Cd₂SnGeP₄ in I4̄
functional: ensemble Monte Carlo (on r2SCAN's valleys corrected by HSE06)
average electron transit velocity for the first 50 nm traveled in a 100 kV/cm field: 4.24 10⁷ cm/s
electron drift velocity v_d at E = 100 kV/cm: 0.73 10⁷ cm/s

In2AlN3 in Cmc21, bands: hse06, direction: fastest, kelvin: 300, field: 100, length: 50
functional: ensemble Monte Carlo (on r2SCAN's valleys corrected by HSE06)
average electron transit velocity for the first 50 nm traveled in a 100 kV/cm field: 2.50 10⁷ cm/s
MC-simulated electron mobility μ_n along the applied field: 1600 cm² V⁻¹ s⁻¹

CdZn₄Se₅ in I4̄m2
functional: ensemble Monte Carlo (on r2SCAN's valleys corrected by HSE06)
average electron transit velocity for the first 50 nm traveled in a 100 kV/cm field: 3.41 10⁷ cm/s
electron drift velocity v_d at E = 100 kV/cm: 0.86 10⁷ cm/s

CaCd₂As₂ in P3̄m1
functional: ensemble Monte Carlo (on r2SCAN's valleys corrected by HSE06)
average electron transit velocity for the first 50 nm traveled in a 100 kV/cm field: 4.23 10⁷ cm/s
electron drift velocity v_d at E = 100 kV/cm: 0.73 10⁷ cm/s

Ag₂CdGeSe₃S in Cm, bands: hse06, direction: fastest, kelvin: 300, field: 100, length: 50, height: 0.49
functional: ensemble Monte Carlo (on r2SCAN's valleys corrected by HSE06, with an input set by hand)
remark: with an input chosen by hand, with imaginary phonons left out
average electron transit velocity for the first 50 nm traveled in a 100 kV/cm field: 3.31 10⁷ cm/s
MC-simulated electron mobility μ_n along the applied field: 1400 cm² V⁻¹ s⁻¹

AgCuAl₂S₄ in I4̄2m
functional: ensemble Monte Carlo (on r2SCAN's valleys corrected by HSE06)
average electron transit velocity for the first 50 nm traveled in a 100 kV/cm field: 2.02 10⁷ cm/s
electron drift velocity v_d at E = 100 kV/cm: 1.70 10⁷ cm/s

Zn2GeS4 in I-42m
functional: ensemble Monte Carlo (on r2SCAN's valleys corrected by HSE06)
average electron transit velocity for the first 50 nm traveled in a 100 kV/cm field: 1.19 10⁷ cm/s
electron drift velocity v_d at E = 100 kV/cm: 1.10 10⁷ cm/s

chalcopyrite cadmium germanium phosphide
functional: ensemble Monte Carlo (on r2SCAN's valleys corrected by HSE06)
average electron transit velocity for the first 50 nm traveled in a 100 kV/cm field: 2.37 10⁷ cm/s
electron drift velocity v_d at E = 100 kV/cm: 0.66 10⁷ cm/s

orthorhombic copper zinc germanium sulfide, bands: hse06, direction: fastest, kelvin: 300, field: 100, length: 50, height: 0.72
functional: ensemble Monte Carlo (on r2SCAN's valleys corrected by HSE06, with an input set by hand)
remark: with an input chosen by hand
average electron transit velocity for the first 50 nm traveled in a 100 kV/cm field: 2.29 10⁷ cm/s
MC-simulated electron mobility μ_n along the applied field: 720 cm² V⁻¹ s⁻¹

Ag₂CdSiSe₃S in Cm, bands: hse06, direction: fastest, kelvin: 300, field: 100, length: 50, deformation: 1.5
functional: ensemble Monte Carlo (on r2SCAN's valleys corrected by HSE06, with an input set by hand)
remark: with an input chosen by hand, with imaginary phonons left out
average electron transit velocity for the first 50 nm traveled in a 100 kV/cm field: 2.73 10⁷ cm/s
MC-simulated electron mobility μ_n along the applied field: 660 cm² V⁻¹ s⁻¹

Mg₂Sn₂As₃P in C2
functional: ensemble Monte Carlo (on r2SCAN's valleys corrected by HSE06)
average electron transit velocity for the first 50 nm traveled in a 100 kV/cm field: 3.73 10⁷ cm/s
electron drift velocity v_d at E = 100 kV/cm: 0.62 10⁷ cm/s

K2MgTe2 in Ibam
functional: ensemble Monte Carlo (on r2SCAN's valleys corrected by HSE06)
average electron transit velocity for the first 50 nm traveled in a 100 kV/cm field: 1.10 10⁷ cm/s
electron drift velocity v_d at E = 100 kV/cm: 0.84 10⁷ cm/s

wurtz-stannite Ag₂CdGeS₄
functional: ensemble Monte Carlo (on r2SCAN's valleys corrected by HSE06)
average electron transit velocity for the first 50 nm traveled in a 100 kV/cm field: 2.53 10⁷ cm/s
electron drift velocity v_d at E = 100 kV/cm: 1.24 10⁷ cm/s

Ag2Al2Te3Se in C2
functional: ensemble Monte Carlo (on r2SCAN's valleys corrected by HSE06)
average electron transit velocity for the first 50 nm traveled in a 100 kV/cm field: 3.26 10⁷ cm/s
electron drift velocity v_d at E = 100 kV/cm: 0.74 10⁷ cm/s

CdAlSbTe in R3m
functional: ensemble Monte Carlo (on r2SCAN's valleys corrected by HSE06)
average electron transit velocity for the first 50 nm traveled in a 100 kV/cm field: 3.28 10⁷ cm/s
electron drift velocity v_d at E = 100 kV/cm: 0.73 10⁷ cm/s

MgCd₂Te₃ in Cc, bands: hse06, direction: fastest, kelvin: 300, field: 100, length: 50, mass: 0.16
functional: ensemble Monte Carlo (on r2SCAN's valleys corrected by HSE06, with an input set by hand)
remark: with an input chosen by hand
average electron transit velocity for the first 50 nm traveled in a 100 kV/cm field: 2.52 10⁷ cm/s
MC-simulated electron mobility μ_n along the applied field: 510 cm² V⁻¹ s⁻¹